| Crystal | Space group | System | Theory | Remark | Result |
|---|---|---|---|---|---|
| HfNbO4 | P-421m | neutral Nb vacancy, 24-atom cell, from the pure elements | r2SCAN meta-GGA | doubtful: a missing or small moment may come from starting with too little spin, or none | formation energy 4.4 eV |
| In7As6Sb | P1, no. 1 | neutral vacant In site (site 6 of 7), 28-atom cell, from the pure elements | PET-OMat-S (machine-learned potential) | - | formation energy 2.4 eV |
| Ti2Cu3Al intermetallic | P63/mmc, no. 194 | Ga substitutional on Al, 1 in 6 | HSE06 hybrid DFT | - | substitution energy 0.0 eV |
| Ti2In2N (titanium indium nitride) | R-3m, no. 166 | neutral O interstitial, 35-atom cell, from the pure elements | DFT-LDA | doubtful: it includes the strain energy of another functional's geometry | formation energy -3.4 eV |
| Y3Ru2Ni intermetallic | P4/mmm, no. 123 | neutral vacant Ru site, 24-atom cell | r²SCAN+rVV10 | - | density of states within about 0.4 eV of the Fermi level 0.472 states/eV per atom |
| Ti3CuAl2 | P2/m | (001) surface, 20.5 Å film | GGA-PBEsol | - | surface energy 1.9 J/m2 |
| Co5NiAl6 intermetallic | Immm, no. 71 | - | HSE06 hybrid DFT | doubtful | formation energy -0.6 eV/atom |
| Pt4CuGa intermetallic | C2/m, no. 12 | - | r²SCAN+SOC | - | density of states within about 0.2 eV of the Fermi level 0.486 states/eV per atom |